{"compound": "Ni(111) with adsorbed Ni(CO)3", "method": "optB88-vdW//rev-vdW-DF2", "remark": "the same calculation in rev-vdW-DF2 missed its lab check; some starts fell apart, so it may be short-lived", "E_f (vs. Ni(s), CH4(g), H2O(g), H2(g)) [eV]": 3.37}